First-principles data

Crystal	Symmetry	Case	Theory	Result
Cd₂SnSiAs₄	I4̄, no. 82	-	r²SCAN+rVV10	shear modulus 29 GPa; Young's modulus 76 GPa
RhPdB	P2₁/m, no. 11	-	r²SCAN+rVV10	volume 12 Å³ per atom
B33 ZrNi	Cmcm	-	r²SCAN+rVV10	bulk modulus 151 GPa
MgTi₄N₅	Immm, no. 71	-	r²SCAN+rVV10	shear modulus 205 GPa; Young's modulus 492 GPa
Hf₂₄CrSi₁₅	Imm2, no. 44	-	DFT-r2SCAN	net magnetic moment 0.1 μB per atom
TcNi	P4/mmm, no. 123	-	DFT-r2SCAN	volume 12 Å³ per atom
PdV2O6	P42/mnm	(110) surface	r²SCAN+U+rVV10	ionization potential 6.5 eV
ScHf₃N₂	P3̄m1, no. 164	-	DFT-r2SCAN	computed band gap 0.0 eV
AcCu₂Zn₉(101)	I4₁/amd, no. 141	-	DFT-r2SCAN	surface energy 1.3 J/m²
CaAg2Bi2	Cmcm	-	DFT-r2SCAN	volume 26 Å³ per atom
BaTl8	I4/mmm	-	r²SCAN+rVV10	shear modulus 9 GPa; Young's modulus 24 GPa
Ti₇SnO₁₆(111̄)	P1, no. 1	-	DFT-r2SCAN	surface energy 1.1 J/m²
Ti₄VGe₃(110)	I4/mcm, no. 140	-	DFT-r2SCAN	work function 4.5 eV
YPd₃Zn₂	P6₃/mmc, no. 194	-	DFT-r2SCAN	bulk modulus 121 GPa
Cu₂SiSe₃	Cc, no. 9	-	DFT-r2SCAN	net magnetic moment 0.0 μB per atom
TlSnBr₂F	Imm2, no. 44	-	HSE06+D3	computed least direct gap 3.75 eV; computed band gap with spin-orbit coupling 3.36 eV; density 6.11 g/cm³; energy above competing phases 42 meV/atom